Calculated properties

r2SCAN meta-GGA run on MgHg₃S₄ (space group P-43m, no. 215) finished: average volume per atom = 25.1 Å³/atom
r2SCAN+rVV10 run on Mg₃MoO₆ (space group R-3, no. 148) finished: ΔE_f = -2.69 eV per atom